Computed values

| formula | space group | case | theory | remark | surface energy [J/m²] |
|---|---|---|---|---|---|
| RhPd5 (010) | Cmmm, No. 65 | 11.6 Å film | r2SCAN+D3(BJ)-ATM | - | 1.97 |
| MgLaNi2Si2 | P-3m1 | (11-20) surface, 4.1 Å film | DFT-r2SCAN | - | 1.31 |
| RbKBrI | P4/mmm | (110) surface, 3.5 Å film | DFT (LDA) | doubtful: it includes the strain energy of another functional's geometry | 0.17 |
| Ru3PtGeSi3 (110) | P4mm, No. 99 | 4.2 Å film | DFT-HSE06 | doubtful: it includes the strain energy of another functional's geometry | 1.32 |
| CuAl6 (101) | I4/mmm, No. 139 | 8.4 Å film | SevenNet-l3i5 (machine-learned potential) | - | 0.84 |
| CeIrGe3 | I4mm | (100) surface, 4.4 Å film | PBEsol+SOC | - | 1.16 |
| ZnInGeAs3 | Cm | (010) surface, 4.1 Å film | DFT-HSE06 | doubtful: it includes the strain energy of another functional's geometry | 0.44 |
| CoPtCu (110) | I4mm, No. 107 | 11.3 Å film | EAM (force field) | - | 2.35 |
| ThCr2Si2-type SrRh2As2 (101) | - | 15.2 Å film | DFT-PBEsol | - | 0.96 |
| CsKCd2P2 (11-20) | P-3m1, No. 164 | 8.8 Å film | TPSS | doubtful: it includes the strain energy of another functional's geometry | 0.35 |
| ordered InP0.8As0.2 (100) | I-4, No. 82 | 4.7 Å film | DFT-r2SCAN | - | 1.03 |
| YB2C | Pbam | (010) surface, 6.8 Å film | optB86b-vdW | doubtful: it includes the strain energy of another functional's geometry | 2.65 |
| Rh2Si (100) | Pnma, No. 62 | 8.0 Å film | PET-OMAD-S (machine-learned potential) | - | 2.49 |
| RhCo4Pt3 (010) | C2/m, No. 12 | 6.6 Å film | DFT-r2SCAN | - | 2.18 |
| CsF2 (001) | I4/mmm, No. 139 | 7.1 Å film | r2SCAN+SOC | - | 0.25 |
| RbKPt2O4 (010) | Amm2, No. 38 | 9.5 Å film | TM | doubtful: it includes the strain energy of another functional's geometry | 0.21 |
| Rh3Al (100) | I4/mmm, No. 139 | 7.6 Å film | BEEF-vdW | doubtful: it includes the strain energy of another functional's geometry | 2.21 |
| FeAl6Si2 | P-62m | (10-10) surface, 11.5 Å film | DFT-HSE06 | doubtful: it includes the strain energy of another functional's geometry | 0.84 |
| ScInSe2 (11-20) | R3m, No. 160 | 5.7 Å film | SevenNet-0 (machine-learned potential) | - | 0.44 |
| SrIr2SnSb | P4/nmm | (100) surface, 4.4 Å film | HSE12s | doubtful: it includes the strain energy of another functional's geometry | 0.93 |
| Au7CuAl2 (100) | I4/mmm, No. 139 | 4.1 Å film | DFT-r2SCAN | - | 1.00 |
| Cu2GeS3 | Imm2 | (010) surface, 5.5 Å film | DFT-HSE06 | doubtful: it includes the strain energy of another functional's geometry | 0.28 |
| Pd2AsTe (010) | P21/c, No. 14 | 16.1 Å film | PET-MAD-S 1.6 (machine-learned potential) | - | 0.60 |
| Au2ZnAl2 | Pmmn | (010) surface, 8.7 Å film | SOGGA | doubtful: it includes the strain energy of another functional's geometry | 1.22 |